With LAK on r2SCAN geometries, we obtain for an O atom (neighbours Ga at 1.85 Å (which has 4 O), Zn at 1.91 Å (3 O), Zn at 2.06 Å (4 O), Zn at 2.08 Å (3 O); 3.04 Å from the defect) at an O vacancy (charge 0; the missing O was bonded to 1 Ga and 3 Zn; nearest metals Ga at 1.6 Å, Zn at 1.7 Å, Zn at 2.5 Å, Zn at 2.6 Å and Zn at 3.7 Å) in low-density a-InGaZnO4 (ρ = 5.24 g/cm³) (remark: such values missed their lab check; a learned potential made the glass) a ¹⁷O quadrupole coupling constant (C_Q) of 2.28 MHz and an EFG tensor asymmetry of 0.86.